Calculated properties

α-cristobalite SiO2(101) with a single-silanol surface concentration of 4.9 × 10¹⁴ cm⁻², reaction O-H* + Si2Cl6 + H2O → O-Si(SiCl3)Cl2* + HCl + H2O (first ligand exchange; SiCl3 = trichlorosilyl), lateral cell size 1.63 nm²
functional: transition-state theory on HSE06-D3(BJ)//r²SCAN+rVV10
remark: r2SCAN+rVV10 missed its lab check on barriers; the products lie above the transition state
base-10 logarithm of the forward reaction rate constant (s⁻¹) from the adsorbed complex at 100 °C: 3.7
base-10 logarithm of the forward reaction rate constant (s⁻¹) from the adsorbed complex at 200 °C: 5.1
base-10 logarithm of the forward reaction rate constant (s⁻¹) from the adsorbed complex at 300 °C: 6.1
base-10 logarithm of the forward reaction rate constant (s⁻¹) from the adsorbed complex at 400 °C: 6.8